First-principles data

Within r2SCAN+rVV10, the band of the Si-P stretch of PH2 bonded to Si (mixed with the motion of the slab's own bonds; one mode per cell) at the reacting site after the step PH3(g) → PH2* + H* (at two neighbouring top atoms (bare Si and bare Si)) on (111)-oriented silicon with hydrogen surface termination outside the reaction site (1.2 nm² cell) (remark: the product may have lower forms) is found to have a wave number (harmonic) of 460 1/cm and a harmonic wavenumber with deuterium substituted for hydrogen of 447 1/cm.
Within r2SCAN+rVV10, the band of the antisymmetric N-H stretch of weakly hydrogen-bonded NH2 bonded to Si (4 modes per cell) at the reacting site before the step N-H* + Hf(MeCp)2Me(OMe) → N-Hf(MeCp)2(OMe)* + CH4 on β-Si$_{3}$N$_{4}$(0001) functionalized with NH$_{2}$ at 6.0/nm² and NH at 6.0/nm² (1.5 nm² cell) (remark: such values missed their lab check in r2SCAN+rVV10) is found to have an intensity-weighted centroid of the harmonic frequencies of 3600 1/cm and a harmonic wavenumber with deuterium substituted for hydrogen of 2654 1/cm.
The band of the O-H stretch of hydrogen-bonded OH bonded to Si (the lower in wavenumber of 2 such; one mode per cell) at the reacting site after the step O-H* + Mo(NtBu)2(NMe2)2 → O-Mo(NtBu)2(NMe2)* + HNMe2 on α-cristobalite SiO$_{2}$(101) surface with 4.9 single silanol groups per nm² (1.6 nm² cell) was studied in rev-vdW-DF2 (remark: such values missed their lab check in r2SCAN+rVV10; the product may have lower forms), where its wave number (harmonic) equals 2928 1/cm.
The band of the umbrella of CH3 bonded to C (mixed with the wag of CH2 bonded to C and N; 4 modes per cell) at the reacting site after the step N-H* + Hf(NEtMe)4 → N-Hf(NEtMe)3* + HNEtMe on saturated AlN(10-10) with one Al–NH$_{2}$ bond per topmost Al and one N–H bond per topmost N (0.9 nm² cell) was studied in GGA-PBEsol (remark: the product may have lower forms), where its intensity-weighted centroid of the harmonic frequencies equals 1325 1/cm.